First-principles data

| compound | functional | E_form of a 5 nm particle from MLFF-relaxed slabs not re-relaxed in DFT [eV per atom] |
|---|---|---|
| tetragonal MoNiSr2O6 | r2SCAN+U, with faces that a learned potential relaxed and DFT didn't | -2.375 |